Simulation summary

amorphous oxide of In and Ga in the atomic ratio 2:1, O atom (neighbours Ga at 1.92 Å (which has 5 O), In at 2.04 Å (5 O), In at 2.13 Å (5 O)), sample 3, generated by quenching, no defect introduced, smeared by 1 eV, energy axis anchored to the peak position measured for ZnO
functional: LAK with a full core hole on r2SCAN geometries
remark: such values missed their lab check; a learned potential made the glass
photon energy at which the O K-edge absorption cross section first reaches 0.25 Mb: 531.26 eV
O K-edge XAS centroid (528–548 eV): 539.00 eV
O K-edge XAS peak position (1st of 5 peaks): 532.6 eV
E_peak (O K-edge XAS, 2nd of 5 peaks): 534.6 eV
position of the 3rd of 5 oxygen K-edge X-ray absorption peaks: 537.5 eV
energy of the 4th of 5 peaks in the oxygen K-edge X-ray absorption spectrum: 539.6 eV

amorphous In-Ga oxide (In:Ga = 1:5), mean spectrum of 8 random O atoms, defect-free, quenched sample 8, 1 eV broadening, energy scale calibrated to ZnO's measured peak
functional: r2SCAN with a full core hole
remark: such values missed their lab check; a learned potential made the glass
photon energy at which the O K-edge absorption cross section first reaches 0.25 Mb: 532.60 eV
O K-edge XAS centroid (528–548 eV): 538.81 eV
position of the only O K-edge absorption peak: 534.6 eV